DFT results

cubic Y2O3 (No. 206), point defect Ni_Y, 6-fold O-coordinated Y site, mean distance 2.28 Å, total magnetic moment 2 μB for q = -1 and 1 μB for q = -2, metastable configuration for q = -2; r2SCAN (remark: the host also self-traps holes; such energies were too low in their lab check); Eem for hole capture at q = -2 (vertical, if radiative) 2.12 eV
amorphous In-Ga-Zn-O (In:Ga:Zn = 4:1:1), Ga atom (neighbours O at 1.82, 1.83, 1.85 and 1.88 Å; nearest metal In at 3.04 Å), non-defective cell, melt-quench realization 7; HSE06 ΔSCF on r2SCAN geometries (remark: not checked against measurements; a learned potential made the glass); Ga 2p XPS binding energy shift vs. the mean over Ga atoms in the defect-free film -0.37 eV
Pt (No. 225), [100] tensile deformation with full transverse and shear relaxation; r2SCAN (remark: this method missed its lab check; a lower, probably false magnetic state was set aside; sensitive to the electronic smearing; in r2SCAN an instability sets in before the peak); ideal tensile strength (first maximum of the true stress) 28.5 GPa; ideal strength to Young's modulus ratio 0.234
otherwise H-passivated (110) surface of Si, band of the Si-H stretch of SiH bonded to three Si (4 modes per cell) beside the reacting site before the step BCl3(g) → BCl2* + Cl* (at two bonded surface atoms (bare Si and bare Si)), computational cell 1.3 nm² in area; PBEsol (remark: not checked against measurements; rough, from few k-points); per-cell infrared absorption intensity summed over x and y in the surface plane 290 km/mol
reaction Co(acac)2* → Co(acac)* + acac* on Si-terminated CoSi2(111) precovered with 4.7 I per nm², 1.49 nm² cell, acac: acetylacetonate; rev-vdW-DF2 (remark: this method missed its lab check on clean surfaces' barriers; getting through the layer probably has a higher barrier); reaction barrier measured from the adsorbed reactant 0.14 eV; TS energy vs. gas-phase reactant -0.74 eV
8-formula-unit perovskite BaTiO3 cell containing 2 K substituted for Ba and 1 vacant O site, minimum-energy configuration among those sampled, fully optimized, Cm symmetry, a ≤ b ≤ c in pseudocubic notation; PBEsol (remark: the same calculation in r2SCAN+rVV10 missed its lab check; the cell is polar, so this may be a frozen ferroelectric's response); soft-mode wavenumber along a 172 cm-1; soft-mode frequency (E ∥ b) 172 cm-1; frequency of the c-polarised soft phonon 163 cm-1; ratio of the soft-mode dielectric strength to the ionic permittivity along a 0.12; soft-mode fraction of the ionic dielectric constant along b 0.12; soft-mode share of the c-axis lattice permittivity 0.11
H interstitial near the interface of SiO2 on the (0001) and (000-1) faces of 4H-SiC, model 3, Si-face (0001) 4H-SiC/a-SiO2 interface 1, 1.2 Å on the SiO2 side, bonded to 1 C in the +1 state and to 1 Si in the -1 state; TASK (remark: one site in one model; the same calculation in HSE06 missed its lab check); effective correlation energy U_eff at charge state 0 0.61 eV
H-covered diamond(110), neutral Si atom on C's site, 1.07 nm² cell; rev-vdW-DF2//r2SCAN+rVV10 (remark: r2SCAN+rVV10 missed its lab check); segregation energy to the first atomic layer from the fifth (negative values favor segregation) -2.02 eV; ΔE(5→2) for segregation between atomic layers (negative if favourable) -0.77 eV; segregation energy E_seg in the third atomic layer relative to the fifth (negative if favourable) -0.19 eV; ΔE_seg from layer 5 to layer 4 (negative values favour segregation) -0.04 eV
monoclinic ZrO2, Y_Zr-N_O associate, charge -1, spin 1/2, on the O site with 4 Zr at a mean 2.21 Å, about C1 symmetry, nucleus: O with 3 Zr at 2.14 to 2.21 Å and 1 Y at 2.25 Å, 2.75 Å from the atom with the most spin; r2SCAN on HSE06 geometries (remark: this charge is never the stable one); nuclear quadrupole coupling constant of ¹⁷O 1.33 MHz; net spin within the atom's Voronoi cell 0.024 electrons
MgO (No. 225), N_O-N_O associate, charge +3, C2v symmetry, local vibrational mode: the highest of 2, mainly a stretch of N-N; r2SCAN (remark: its lab check passed, but had no case like this); Δω_harm (¹⁴N → ¹⁵N at both defect N sites) -62.0 cm-1
α-quartz SiO2(10-10) with 7.6 vicinal silanols per nm², after replacing 5.3 OH per nm² by F, reaction OH(surface) + 1/2 F2(g) → F(surface) + 1/2 O2(g) + 1/2 H2(g), periodic surface cell, 1.31 nm² in area; RPBE//r2SCAN+rVV10 (remark: not checked against measurements); coverage-averaged reaction energy, 0 → this coverage -0.61 eV
protolytic elimination of HBr from SiBr4 + (CH3)2NNH2 to form SiBr3NHN(CH3)2 in the gas phase; ωB97M-V//ωB97X-D3(BJ); Eckart tunneling correction factor for the highest transition state at 100 °C 1; Eckart tunneling correction factor for the highest transition state at 200 °C 1; Eckart tunneling correction factor for the highest transition state at 300 °C 1; Eckart tunneling correction factor for the highest transition state at 400 °C 1